1. AlSc₃ (P6₃/mmc, No. 194): DFT-r2SCAN largest atomic moment 0.38 μB, magnetisation 0.22 T, size of the spin polarisation at Fermi level 51 %, lead of parallel spins over the best other order 7 meV per magnetic atom
2. Sn₃FeMn₂ (Cmmm, No. 65): DFT-r2SCAN largest atomic moment 3.32 μB, magnetisation 0.00 T, size of the spin polarisation at Fermi level 0.00 %, lead of parallel spins over the best other order -8 meV per magnetic atom